Simulation summary

Task: estimate the GGA-PBEsol result for Y3Ni3Sn in Cmcm.
Answer: energy of formation -0.55 eV per atom

Task: estimate the r2SCAN+rVV10 result for YMnNi4 in F-43m (remark: doubtful: it includes the strain energy of another functional's geometry).
Answer: energy of formation -0.33 eV per atom

Q: What does LDA give for Sr2CdSb2 in Cmc21 (remark: doubtful: it includes the strain energy of another functional's geometry)?
A: The energy of formation is -0.88 eV per atom.

Q: What does HSE06 give for K4Au4SnPb in C2 (remark: doubtful: it includes the strain energy of another functional's geometry)?
A: The energy of formation is -0.27 eV per atom.

Q: What does HSE06+D3(BJ) give for C12H16Cl2AuN4O2 in P-1 (remark: doubtful: a missing or small moment may come from starting with too little spin, or none)?
A: The energy of formation is -0.16 eV per atom.

Q: What does HSE06 give for MnGe3S2Te2 in R-3m (remark: doubtful: it includes the strain energy of another functional's geometry)?
A: The energy of formation is -0.25 eV per atom.

Q: What does MS-B86bl give for Mg2Zn3S4Se in Imm2 (remark: doubtful: it includes the strain energy of another functional's geometry)?
A: The energy of formation is -0.96 eV per atom.

Q: What does revTPSS give for RhCu in Pm-3m (remark: doubtful: it includes the strain energy of another functional's geometry)?
A: The energy of formation is 0.17 eV per atom.

Task: estimate the HSE06 result for Ag3NbSeTe3 in R3m.
Answer: energy of formation -0.42 eV per atom

Q: What does HSE06 give for MnRu5Sn6 in C2/m?
A: The energy of formation is -0.19 eV per atom.

Q: What does GGA-PBEsol give for Co8Rh3 in C2/m?
A: The energy of formation is 0.07 eV per atom.

Task: estimate the BEEF-vdW result for ordered Ta0.8Nb0.2Se2 in Cm.
Answer: energy of formation -0.78 eV per atom

Q: What does GGA-PBEsol give for LaNi2N4 in I41/a?
A: The energy of formation is 0.22 eV per atom.

Q: What does GGA-PBEsol give for In5As3S3 in Pmm2?
A: The energy of formation is -0.33 eV per atom.

Q: What does PET-OMAD-S (machine-learned potential) give for Nb3Mo5 in Imm2?
A: The energy of formation is -0.09 eV per atom.

Q: What does PET-OMat-S (machine-learned potential) give for Pd3InSn2 in P-6m2?
A: The energy of formation is -0.46 eV per atom.